Calculated properties

| crystal | symmetry | case | method | remark | result |
|---|---|---|---|---|---|
| cubic Cd3MgSe4 | No. 215 | Se_i | r²SCAN+rVV10 with HSE06 band edges | - | (+2/+1) CTL above the VBM 0.04 eV; (+2/+1) CTL below the CBM 2.00 eV; (+1/0) CTL above the VBM 0.42 eV; (+1/0) CTL below the CBM 1.62 eV |
| SrMgF4 | Cmc21 | interstitial H | r²SCAN with HSE06 band edges | - | (+1/-1) CTL above the VBM 6.30 eV; (+1/-1) CTL below the CBM 2.83 eV |
| K2ZrGe2O7 | C2/c | Ge on Zr's site | r²SCAN with HSE06 band edges | further charges may be stable | (+1/0) CTL above the VBM 1.50 eV; (+1/0) CTL below the CBM 4.44 eV |
| monoclinic O6Si2Ti | No. 15 | Nd_Ti | r²SCAN with HSE06 band edges | further charges may be stable; 4f levels left out | (0/-1) CTL above the VBM 1.77 eV; (0/-1) CTL below the CBM 3.44 eV |
| monoclinic Cu2In2S3Te | No. 5 | V_Cu | DD-RSH-CAM | - | (0/-1) CTL above the VBM 0.04 eV; (0/-1) CTL below the CBM 1.29 eV |
| tetragonal Al2MgN4Si | No. 121 | V_Al | r²SCAN with HSE06 band edges | - | (-2/-3) CTL above the VBM 3.40 eV; (-2/-3) CTL below the CBM 1.09 eV |
| monoclinic Br2LaS2Sb | No. 14 | Sb_La, at (0.38, 0.62, 0.26) on a 4e lattice site | r²SCAN+rVV10 with HSE06 band edges | further charges may be stable | (0/-1) CTL above the VBM 2.15 eV; (0/-1) CTL below the CBM 0.84 eV; (-1/-2) CTL above the VBM 2.63 eV; (-1/-2) CTL below the CBM 0.36 eV |
| tetragonal niobium(IV) oxide | No. 88 | F_O, 16f site at (0.1, 0.4, 0.01) | HSE06 | further charges may be stable | (+1/0) CTL above the VBM 1.27 eV; (+1/0) CTL below the CBM 0.01 eV |
| columbite-type magnesium metaniobate | - | Pm_Mg | r²SCAN with HSE06 band edges | further charges may be stable; 4f levels left out | (+1/0) CTL above the VBM 4.36 eV; (+1/0) CTL below the CBM 0.84 eV |
| K2MgH4 | I4/mmm | Mn on Mg's site | DD-RSH-CAM | - | (+3/0) CTL above the VBM 1.06 eV; (+3/0) CTL below the CBM 5.05 eV |
| clinopyroxene CaZnGe2O6 | C2/c | N on O's site, site 8f at 0.14 0.03 0.02 | HSE06 | - | (+3/+2) CTL above the VBM 0.13 eV; (+3/+2) CTL below the CBM 4.37 eV; (0/-1) CTL above the VBM 1.71 eV; (0/-1) CTL below the CBM 2.79 eV |
| Zn2TeSe | P-4m2 | Al on Zn's site | HSE06 | - | (+1/0) CTL above the VBM 1.97 eV; (+1/0) CTL below the CBM 0.02 eV |
| Ag2CdGeS4 | Pmn21 | Cd on Ag's site | r²SCAN with HSE06 band edges | further charges may be stable | (+1/0) CTL above the VBM 1.73 eV; (+1/0) CTL below the CBM 0.03 eV |
| chalcostibite-type copper antimony diselenide | - | V_Cu | r²SCAN+rVV10 with HSE06 band edges | - | (0/-1) CTL above the VBM 0.02 eV; (0/-1) CTL below the CBM 1.18 eV |
| wolframite-type magnesium molybdate | No. 13 | C_O, 4g site at (0.28, 0.39, 0.06) | r²SCAN with HSE06 band edges | further charges may be stable | (+4/+3) CTL above the VBM 2.09 eV; (+4/+3) CTL below the CBM 1.85 eV; (+3/+2) CTL above the VBM 2.79 eV; (+3/+2) CTL below the CBM 1.15 eV; (+2/+1) CTL above the VBM 2.81 eV; (+2/+1) CTL below the CBM 1.13 eV |
| AgZn2AlTe4 | I-42m | Zn vacancy | r²SCAN+rVV10 with HSE06 band edges | - | (0/-1) CTL above the VBM 0.11 eV; (0/-1) CTL below the CBM 1.97 eV; (-1/-2) CTL above the VBM 0.43 eV; (-1/-2) CTL below the CBM 1.65 eV |